Ta7Mo in P2/m, neutral Ta_Mo center, 32-atom cell, Ta-rich; DFT-HSE06 (remark: doubtful: it includes the strain energy of another functional's geometry); energy of formation -0.2 eV
Nb6PtGe in Pm-3, neutral Nb_Ge center, 32-atom cell; SOGGA11; density of states within about 0.4 eV of the Fermi energy 1.067 states/eV per atom